Calculated properties

Formula, Space group, Case, Theory, Length of lattice vector a [Å], Unit-cell edge length c [Å], Mean dopant-site bond length (CN = 14) [Å], Relative change in mean atomic volume [%]
Al5 Cu3 Ru2, P4/mmm, "Zn at the Al position (next to 6 Al and 8 Ru), 1 in every 20 substituted", DFT (PBE), 3.062, 14.40, 2.788, 0.154